Simulation summary

Q: What does transition-state theory on optB88-vdW//r2SCAN+rVV10 give for tris(tert-butoxy)(hydroxy)silane adsorbed on a full inhibitor layer of aniline (bound by aniline → C6H6N* + ½ H2; 2.6 per nm²) on bare Mo(110) slab (in-plane cell area 1.54 nm²) (remark: not checked against measurements; with estimated vibrations)?
A: The Arrhenius activation energy of molecular desorption at 250 °C is 1.06 eV, the log10 k_des (k_des in s⁻¹) for desorption of the intact molecule at 150 °C is 7.0, the log10 k_des (k_des in s⁻¹) for desorption of the intact molecule at 250 °C is 9.5 and the log10 k_des (k_des in s⁻¹) for desorption of the intact molecule at 350 °C is 11.1.

Q: What does transition-state theory on optB88-vdW//r2SCAN+rVV10 give for the reaction O-H* + MoO2Cl2 → O-MoO2Cl* + HCl at a full inhibitor layer of (dimethylamino)dimethyl(3,3,3-trifluoropropyl)silane (bound by SiMe2(C2H4CF3)(NMe2) + H* → SiC5H10F3* + C2H7N; 1.8 per nm²) on a-Al₂O₃ with an OH site density of 7.2 sites/nm² (10 Pa gas pressure, 1.11 nm² cell) (remark: not checked against measurements; from a constrained structure, not a true saddle; one patch of a glass that a learned potential made; the separated products may be too high; the slab has a lower form; with estimated vibrations)?
A: The base-10 logarithm of the per-site net rate in s⁻¹ at 250 °C, assuming no competing reactions is -6.2, the base-10 logarithm of the per-site net rate in s⁻¹ at 400 °C, assuming no competing reactions is -5.3 and the base-10 logarithm of the per-site net rate in s⁻¹ at 550 °C, assuming no competing reactions is -4.7.

Q: What does r2SCAN+rVV10 give for the reaction C4H9S* → C4H8 + S* + H* at a full inhibitor layer of butanethiol (bound by BuSH → C4H9S* + ½ H2; 5.3 per nm²) on W(110) surface covered by half a monolayer of oxygen on triply coordinated sites in a (2×1) pattern (in-plane cell area 1.70 nm²)?
A: The QTAIM charge of the reacting O atom at the transition state is -1.15 e, the QTAIM charge of the reacting S atom at the transition state is -0.77 e and the QTAIM charge of the reacting H atom at the transition state is 0.39 e.

Q: What does transition-state theory on optB88-vdW//r2SCAN+rVV10 give for the reaction Ru(EtCp)2 → C14H17Ru* + H* (by C-H scission; Ru(EtCp)2 = bis(ethylcyclopentadienyl)ruthenium) at a full inhibitor layer of pinacolborane (bound by HBpin → BC6H12O2* + ½ H2; 2.5 per nm²) on bare Ru(0001) slab (10 Pa gas pressure, 1.57 nm² cell) (remark: not checked against measurements; assumes that the H is carried off; with estimated vibrations)?
A: The base-10 logarithm of the per-site net rate in s⁻¹ at 150 °C, assuming no competing reactions is -13.3, the base-10 logarithm of the per-site net rate in s⁻¹ at 250 °C, assuming no competing reactions is -11.1 and the base-10 logarithm of the per-site net rate in s⁻¹ at 350 °C, assuming no competing reactions is -9.5.

Task: estimate the transition-state theory on r2SCAN+rVV10 result for diethylzinc adsorbed on a full inhibitor layer of aniline (bound by aniline → C6H6N* + ½ H2; 4.5 per nm²) on TiN(100) (clean surface) (in-plane cell area 1.78 nm²) (remark: not checked against measurements; with estimated vibrations).
Answer: log10 k_des (k_des in s⁻¹) for desorption of the intact molecule at 150 °C 12.3

Q: What does transition-state theory on HSE06-D3(BJ)//r2SCAN+rVV10 give for tetrakis(dimethylamido)hafnium adsorbed on a full inhibitor layer of p-toluidine (bound by toluidine + OH* → C7H8N* + H2O; 4.2 per nm²) on a-HfO₂ with an OH site density of 6.7 sites/nm² (in-plane cell area 1.19 nm²) (remark: not checked against measurements; one patch of a glass that a learned potential made; with estimated vibrations)?
A: The log10 k_des (k_des in s⁻¹) for desorption of the intact molecule at 150 °C is 11.9.

Q: What does HSE06-D3(BJ)//r2SCAN+rVV10 give for the reaction O-H* + HfCl4 → O-HfCl3* + HCl at a full inhibitor layer of (dimethylamino)trimethylsilane (bound by SiMe3(NMe2) → SiC3H9* + C2H6N*; 0.7 per nm²) on dehydrated amorphous SiO₂ with 1.4 free OH groups per nm² and strained, exposed Si atoms (in-plane cell area 1.45 nm²) (remark: not checked against measurements; one patch of a glass that a learned potential made; the slab has a lower form)?
A: The transition-state energy relative to the separated reactants is -0.39 eV, the activation energy from the adsorbed state is 0.68 eV, the shift of the transition-state energy by the inhibitor, inhibited less uninhibited surface, each at its best site is 0.03 eV, the ΔEr for forming the adsorbed products from the non-interacting reactants is -0.78 eV and the ΔE, separated reactants → separated products is -0.53 eV.

Q: What does transition-state theory on rev-vdW-DF2//r2SCAN+rVV10 give for the reaction [C4H9S]* + Hf(NMe2)4 → NMe2* + [C4H9S]Hf(NMe2)3 (Hf(NMe2)4 = tetrakis(dimethylamido)hafnium) at a full inhibitor layer of butanethiol (bound by BuSH → C4H9S* + H*; 4.4 per nm²), less one molecule per cell, on clean NiSi(010) (Pnma setting, b the shortest axis) (10 Pa gas pressure, 1.13 nm² cell) (remark: not checked against measurements; crowded by its periodic images; from a constrained structure, not a true saddle; the reference layer relaxed to a lower form; the slab has a lower form; with estimated vibrations)?
A: The Arrhenius activation energy referenced to the adsorbed state at 250 °C is 2.29 eV and the decadic logarithm of the rate coefficient in s⁻¹ for reaction out of the adsorbed state at 250 °C is -13.8.